Computed values

Task: estimate the rev-vdW-DF2 result for a two-dimensional crystal of SiSTe [P2₁/c] (1 layer thick).
Answer: energy of formation -0.28 eV/atom

Task: estimate the SOGGA result for Ti2CrAg [P4/mmm].
Answer: energy of formation -0.03 eV/atom

Task: estimate the PBEsol result for MgZn₂F₆ [P3̄1m].
Answer: energy of formation -2.68 eV/atom

Task: estimate the r2SCAN result for SrRuOsO6 [P312] (remark: doubtful: it includes the strain energy of another functional's geometry).
Answer: energy of formation -1.62 eV/atom

Task: estimate the PET-OMat-S (machine-learned potential) result for SrZnBiH [P3m1].
Answer: energy of formation -0.49 eV/atom

Task: estimate the r2SCAN result for Pd₂AsTe [P6̄m2].
Answer: energy of formation -0.30 eV/atom

Q: What does r2SCAN+rVV10 give for Ti₃In [Pmmn] (remark: doubtful: it includes the strain energy of another functional's geometry)?
A: The energy of formation is -0.20 eV/atom.

Q: What does PET-OMAD-S (machine-learned potential) give for Hf₄AuC₂P [P6̄m2]?
A: The energy of formation is -0.99 eV/atom.

Task: estimate the HSE06 result for PdAu₂Zn₆ [C2/m] (remark: doubtful: it includes the strain energy of another functional's geometry).
Answer: energy of formation -0.32 eV/atom

Q: What does RPA@r2SCAN give for B₅N₄P [Imm2]?
A: The energy of formation is -0.80 eV/atom.

Task: estimate the HSE06 result for Ag₂HgSnS₂Se₂ [P1].
Answer: energy of formation -0.30 eV/atom

Q: What does r2SCAN+D3(BJ) give for Y4TaN5 [I4] (remark: doubtful: it includes the strain energy of another functional's geometry)?
A: The energy of formation is -1.86 eV/atom.

Task: estimate the HSE06 result for Ca₄Zn₂N₂BiSb [Pm].
Answer: energy of formation -0.76 eV/atom

Q: What does rev-vdW-DF2 give for RuSn₈ [P6̄2m]?
A: The energy of formation is 0.03 eV/atom.

Q: What does PBEsol give for HfNi₂Ru₄Zn [Amm2]?
A: The energy of formation is -0.05 eV/atom.

Task: estimate the LDA result for La₃TiAlS₇ [P6₃] (remark: doubtful: it includes the strain energy of another functional's geometry).
Answer: energy of formation -1.99 eV/atom